First-principles data

gaseous SbH2(NEt2)⁻, doublet, anion of: (diethylamido)dihydridoantimony by ωB97X-D3(BJ) (remark: the ion is at best metastable) => zero-point energy 4.047 eV
bare Ta(110) substrate, ordered monolayer of the phosphonic acid C6H7O3P (R-PO(OH)2 → RPO3* + H2, R = phenyl), coverage 4.35 molecules nm⁻², 2 per surface cell by optB88-vdW on rev-vdW-DF2 geometries (remark: not checked against measurements) => reaction energy per molecule (from the uncoated surface and the gas, negative if favourable) -4.54 eV
RuO(cymene) adsorbed on Ru(10-15) precovered with 8.9 O per nm², 1.69 nm² cell, cymene: p-cymene by RPBE//rev-vdW-DF2 (remark: the same calculation in rev-vdW-DF2 missed its lab check on clean surfaces; the layer rearranges into a higher form than its reference, and a lower one may exist; a bond is so stretched that an adsorbate may be little more than its pieces; the layer has a lower arrangement that the search missed; the search may have missed a lower arrangement of the layer; it binds differently on the clean surface) => change in adsorption energy from the clean surface (positive if weaker) 1.50 eV
a-InGaZnO (In:Ga:Zn = 3:1:2), H atom (of a hydroxyl; nearest O at 0.993 and 1.72 Å; its O has Zn at 1.92 Å (which has 4 O), In at 2.18 Å (7 O), In at 2.57 Å (6 O)) at an O vacancy holding two H (charge +2; as one H on metal and a hydroxyl; the missing O was bonded to 1 In and 2 Zn; nearest metals Zn at 1.9 Å, Zn at 2.0 Å, In at 2.1 Å, In at 3.3 Å and Ga at 3.4 Å) by HSE06 on r2SCAN geometries (remark: such values missed their lab check, which had only other elements; a learned potential made the glass) => quadrupole coupling C_Q of ²H 0.208 MHz, field-gradient asymmetry η 0.08